Simulation summary

HSE06 predicts that a C substitutional on N next to an Y substitutional on Al in wurtzite aluminum nitride (energetically preferred configuration in each charge state) (remark: not checked against measurements) has a lowest principal elastic dipole moment at charge 0 (positive sign: defect expands the lattice) of 13.3 eV, a P_2 (q = 0), elastic dipole tensor eigenvalue with P_1 ≤ P_2 ≤ P_3 (positive for expansion) of 24.6 eV and a largest principal value of the elastic dipole tensor in charge state 0 (positive for lattice expansion) of 24.6 eV. r2SCAN predicts that a Tc substitutional on Al in α-aluminum oxide (energetically preferred configuration in each charge state) (remark: the supercell may bias an open shell's anisotropy; not checked against measurements) has a P_min (q = -1, E_F at VBM), lowest principal value of the elastic dipole tensor P_ij (P > 0 for expansion) of 9.8 eV, an intermediate principal double-force moment of the defect (elastic dipole, positive = expansive), charge -1, Fermi level at the top of the valence band of 18.3 eV and a maximum principal elastic dipole, charge -1, E_F − E_VBM = 0 (positive for expansion) of 18.3 eV.